Simulation summary

rhombohedral ordered Ga₀.₅Al₁.₅O₃ (R3̄), +2% uniaxial deformation along [112̄0]
functional: GGA-PBE
mean transverse strain: -0.478 %

trigonal TaNbWC₃ (P3m1), -0.75% uniaxial deformation along [0001]
functional: r²SCAN
mean transverse strain: 0.227 %

hexagonal Ba₃N (P6₃/mcm), +1% uniaxial deformation along [0001]
functional: GGA-PBE
mean transverse strain: -0.123 %

trigonal Co₂OTe (P3m1), +2.4% uniaxial deformation along [112̄0]
functional: GGA-PBEsol
mean transverse strain: -1.016 %

SrCu2Ga (R-3m), +1% uniaxial strain along [0001]
functional: r²SCAN
mean transverse strain: -0.069 %

trigonal CdHgBeTe₃ (P3m1), -0.75% uniaxial deformation along [11̄00]
functional: GGA-PBE
mean transverse strain: 0.227 %

tetragonal BaPbZr₂O₆ (P4/mmm), -0.8% uniaxial deformation along [001]
functional: GGA-PBEsol
mean transverse strain: 0.173 %

ilmenite CdSnO₃ (R3̄), +3% uniaxial deformation along [0001]
functional: DFT-LDA
mean transverse strain: -0.736 %

rhombohedral PbFe₂SnO₆ (R3), -2.4% uniaxial deformation along [0001]
functional: GGA-PBEsol
mean transverse strain: 0.571 %

trigonal Ga₂AlBAs₄ (P3m1), -3% uniaxial deformation along [11̄00]
functional: GGA-PBEsol
mean transverse strain: 0.701 %

trigonal Mn₃Co₆Ga₂Sn (P3̄m1), -2.4% uniaxial deformation along [0001]
functional: GGA-PBEsol
mean transverse strain: 0.543 %

CuMnSb (I-4m2), +2% uniaxial strain along [110]
functional: GGA-PBEsol
mean transverse strain: -0.787 %

trigonal ordered InTe₀.₃₇₅Se₀.₃₇₅S₀.₂₅ (P3m1), +1.2% uniaxial deformation along [11̄00]
functional: PBE+D3(BJ)
mean transverse strain: -0.312 %

Sn2Mo2S7Se (P3m1), +1.5% uniaxial strain along [11-20]
functional: PBE+D3(BJ)
mean transverse strain: -0.372 %

trigonal ordered ZrS₀.₅Se₀.₅Te (P3m1), +1% uniaxial deformation along [11̄00]
functional: PBE+D3(BJ)
mean transverse strain: -0.333 %

t-Te, +2.25% uniaxial deformation along [11̄00]
functional: GGA-PBEsol
mean transverse strain: -0.573 %

Sn2GeSi (P3m1), +3% uniaxial strain along [0001]
functional: GGA-PBE
mean transverse strain: -0.920 %

trigonal Hf₃V₂S₂Se₈ (P3m1), +1.6% uniaxial deformation along [11̄00]
functional: PBE+D3(BJ)
mean transverse strain: -0.352 %

trigonal Nb₈Al₂C₃N₃ (P3̄m1), +0.75% uniaxial deformation along [0001]
functional: GGA-PBE
mean transverse strain: -0.195 %

trigonal CdSnSb₂ (P3m1), +3% uniaxial deformation along [0001]
functional: GGA-PBEsol
mean transverse strain: -0.761 %

hexagonal KW₃O₉ (P6mm), +2.4% uniaxial deformation along [0001]
functional: GGA-PBE
mean transverse strain: -0.168 %

tetragonal Ti₂HfCN₂ (I4/mmm), -4.5% uniaxial deformation along [001]
functional: r²SCAN
mean transverse strain: 0.897 %

SmLa (R-3m), +0.75% uniaxial strain along [1-100]
functional: GGA-PBE
mean transverse strain: -0.111 %

tetragonal NbRu, +0.5% uniaxial deformation along [110]
functional: GGA-PBEsol
mean transverse strain: -0.192 %